{"formula": "Nb5IrRh4 (101) surface", "sg": "P4/mmm", "case": "8.4 Å film", "xc": "HISS", "work function [eV]": 4.03}
{"formula": "Hf2Pt2S3Se5", "case": "neutral V_Se defect (site 2 of 3) in a sheet, 36-atom cell", "xc": "HISS", "remark": "doubtful", "ionization potential [eV]": 6.29}
{"formula": "Ti6NiAl2", "sg": "P-62m", "case": "neutral V_Ti defect (13-fold site), 27-atom cell", "xc": "r2SCAN+rVV10", "density of states within about 0.4 eV of the Fermi level [states/eV per atom]": 0.948}
{"formula": "HfZr2PtAuNiAl3", "sg": "Imm2", "xc": "r2SCAN+rVV10", "computed band gap [eV]": 0.00}
{"formula": "NiCu2Al", "sg": "P4/mmm", "case": "Zn_Al defect, 12.5% Zn", "xc": "r²SCAN", "lattice constant a [Å]": 3.536, "lattice constant c [Å]": 3.712, "mean distance from the doped site to its 12 nearest neighbours [Å]": 2.547, "change in volume per atom [%]": -0.153}
{"formula": "Co4Pd2Ni", "sg": "R3m", "xc": "DFT-LDA", "remark": "doubtful: it includes the strain energy of another functional's geometry", "formation energy [eV per atom]": 0.12}
{"formula": "YCoSn (100) surface", "sg": "Pnma", "case": "7.2 Å film", "xc": "r2SCAN+rVV10", "computed band gap [eV]": 0.00}
{"formula": "Ir7Al", "sg": "Immm", "xc": "r²SCAN", "lattice constant a [Å]": 5.421, "lattice constant b [Å]": 5.428, "lattice constant c [Å]": 7.666, "density [g/cm³]": 20.20, "mean distance to the nearest neighbour [Å]": 2.711, "mean distance from Al to its 12 nearest neighbours [Å]": 2.712}